Computed values

r²SCAN-D4//ωB97X-D3(BJ) predicts that the gas-phase dissociative ionization e⁻ + Te(NH2)(OtBu) → Te(OtBu) + NH2⁺ + 2 e⁻ (remark: not checked against measurements) has a 0 K thermochemical threshold energy of 13.32 eV.
r²SCAN+rVV10 predicts that the reaction Cl(g) → Cl(surface) on rearranged form of bare β-Si3N4(0001), after adsorbing 2.7 Cl per nm² (1.50 nm² cell) (remark: not checked against measurements; a rebuilt layer, which a real surface needn't reach; its edge-sharing tetrahedra may be unusually reactive) has a mean energy of reaction for building up this coverage from zero of -3.66 eV.
RPBE on rescaled r²SCAN geometries gives Cl_{i} migration in TiAl (space group P4/mmm, tetragonal) (remark: not checked against measurements; run without spin, though r2SCAN would give the crystal moments) a migration barrier for 3D diffusion without ZPE correction of 1.56 eV and a 3D diffusion barrier with r2SCAN zero-point correction of 1.53 eV.
HSE06 predicts that H in an interstitial position adjacent to Al at the Ti position in rutile TiO2 (charge -1, spin 1/2, about C1 symmetry, nucleus: Ti with 6 O at 1.87 to 2.05 Å, 2.89 Å from the atom with the most spin) (remark: hardly checked against measurements for such a metal; the orbital term is left out, and may be large) has a ⁴⁷Ti anisotropic hyperfine coupling b (A∥ = a + 2b) of -0.89 MHz.
B3LYP-D4/C-PCM gives the intermediate in the aqueous cleavage of the Si-H bond of Si(OSiH3)(SiH3)2-H (a cluster model of silicon's native oxide) by F⁻ with NH4⁺ (3 further explicit waters, etchant at 1 mol/L, its parts already together, associative path; at this point: adduct) a Si–H(leaving group) distance of 1.492 Å, a length of the new Si-F bond of 1.870 Å and an angle between the newly formed bond and the leaving-group bond of 87 deg.
r²SCAN ΔSCF gives an In atom (with a share of the trapped electrons; neighbours O at 2.03, 2.10, 2.26 and 2.52 Å; nearest metal In at 2.85 Å; 1.89 Å from the defect) at an O vacancy (charge 0; the missing O was bonded to 4 In; nearest metals In at 1.8 Å, In at 1.9 Å, In at 2.3 Å, In at 2.8 Å and Zn at 3.8 Å) in amorphous In-Ga-Zn oxide (In:Ga:Zn = 3:1:1) (remark: not checked against measurements; a learned potential made the glass; the structure isn't a minimum in HSE06; includes a lasting rearrangement of the glass) a ΔEB(In 3d) with respect to the pristine-film In average of -0.18 eV.
r²SCAN on HSE06 geometries gives Ga at the Si position adjacent to Al at the Si position in quartz (SiO2) (space group P3_221, trigonal) (charge -1, spin 1/2, about C1 symmetry, nucleus: Si with 4 O at 1.58 to 1.63 Å, 3.67 Å from the atom with the most spin) a Voronoi spin population of the atom of 0.000 electrons.
r2SCAN predicts that a Ga atom (neighbours O at 1.82, 1.83, 1.85 and 1.85 Å; nearest metal Ga at 2.96 Å; 2.15 Å from the defect) at an O vacancy with one H 3.4 Å away (charge 0; as H on metal; the missing O was bonded to 3 Ga; the metals nearest to the vacant site are Ga at 2.2 Å, Ga at 2.4 Å, Ga at 2.6 Å, Ga at 3.1 Å and Ga at 3.3 Å) in Ga2O3 in the amorphous state (remark: not checked against measurements; a learned potential made the glass; this method's Ga and In couplings were 30 to 70% too small in two measured radicals; the isotropic part lacks core polarization; this form is never the stable one in HSE06) has a ⁶⁹Ga Fermi-contact hyperfine constant of -13.9 MHz, a ⁶⁹Ga hyperfine tensor eigenvalue closest to zero of -13.6 MHz, an intermediate-magnitude principal component of the gallium-69 hyperfine interaction of -13.9 MHz and a ⁶⁹Ga HFC tensor principal value of greatest magnitude of -14.3 MHz.
r²SCAN+rVV10 predicts that 11.6 HF nm⁻² on initially bare hexagonal La2O3(0001) (surface unit cell of 1.20 nm²) (remark: a rebuilt layer, which a real surface needn't reach) has a number of broken back bonds per cell of 35.
r²SCAN+rVV10 gives antipolar orthorhombic (Pbca) Hf0.25Zr0.75O2 with Y on 12.5% of the cation sites and compensating vacancies on 3.12% of the O sites (stress-free, one quasi-random Zr21Hf7Y4O62 cell) (remark: not checked against measurements; a more distorted form of the stress-free polar phase is lower) an energy relative to the polar orthorhombic Pca2_1 phase of -20.9 meV per formula unit.
optB88-vdW//rev-vdW-DF2 predicts that WCl6(ads) → WCl5(ads) + Cl(ads) on WSi2(112) (tetragonal, Si termination, W precoverage 18.5 nm⁻²) (1.24 nm² surface supercell) (remark: the same calculation in rev-vdW-DF2 missed its lab check on clean surfaces' barriers; the layer is metastable; only an estimate, as no saddle converged; the clean surface's value is doubtful; it binds differently on the clean surface) has a transition-state destabilisation relative to the clean surface, both energies referenced to the gas (positive = less stable) of -3.21 eV.
HISS predicts that an N dangling bond (backed by two Si) near the interface of Si3N4 on GaN(1-100) (1.5 angstroms inside the Si3N4 (amorphous) from interface 1) (remark: one site in one model; shallow levels aren't counted) has an equilibrium trap charge state with the Fermi level at Ev of GaN of 1 e and a most stable defect charge when the Fermi energy is at the bottom of the GaN conduction band of -1 e.
RPBE//rev-vdW-DF2 predicts that the reaction HfF4(g) + 3 SiH3N(CH3)2(g) → HfSi(s) + 3 CH3NCH2(g) + 2 SiF2(g) + 6 H2(g) (remark: this method missed its lab check, putting depositions too far uphill) has an electronic energy change of the reaction, ΔE of 6.67 eV, a Gibbs reaction energy at 200 °C, all gases at 1 bar each of 1.66 eV, a Gibbs reaction energy at 300 °C, all gases at 1 bar each of 0.78 eV and a Gibbs reaction energy at 400 °C, all gases at 1 bar each of -0.11 eV.
HSE06 ΔSCF on r²SCAN+rVV10 geometries predicts that an N atom (in C6H4N3; bonded to 2 N, and to Hf of the surface) of reacted benzotriazole (split into C6H4N3 (on Hf) and H (on O)) on bare (-111) surface of monoclinic HfO2 (adsorbate coverage of 0.76 per nm²) (remark: not checked against measurements; other products may be lower) has a core-level N 1s binding-energy shift (relative to N bonded to 2 N in gaseous benzotriazole) of -0.94 eV.
r2SCAN predicts that Pt migration by the interstitial mechanism in rutile GeO2 (space group P42/mnm) (path: the lowest for long-range travel along one line, charge +2) (remark: not checked against measurements) has a ΔP_min, lowest principal value of the transition-state elastic dipole tensor less the orientational average of the ground-state one (P > 0 for expansion) of -28.0 eV, an intermediate principal component of the activation elastic dipole, saddle point minus orientation-averaged ground state (positive if it expands the crystal) of 6.0 eV and a largest eigenvalue of ΔPij = Pij(saddle) − ⟨Pij(ground state)⟩ averaged over orientations (positive for lattice expansion) of 6.0 eV.
HISS gives the O–vacancy pair in C (space group Fd-3m, cubic) (total spin moment of 1 μB in the +1 charge state and 2 μB in the 0 charge state) (remark: may be a broken-symmetry spin state; such values missed their lab check) a reorganisation energy λ for q = +1, starting at the q = 0 equilibrium geometry of 0.13 eV, a Huang–Rhys factor on the q = +1 potential energy surface, starting from the q = 0 structure of 1.4, an effective mode energy in charge state +1, one-dimensional +1/0 configuration coordinate of 89 meV, a reorganisation energy λ for q = 0, starting at the q = +1 equilibrium geometry of 0.11 eV, a Huang–Rhys factor on the q = 0 potential energy surface, starting from the q = +1 structure of 1.3 and an effective mode energy in charge state 0, one-dimensional +1/0 configuration coordinate of 85 meV.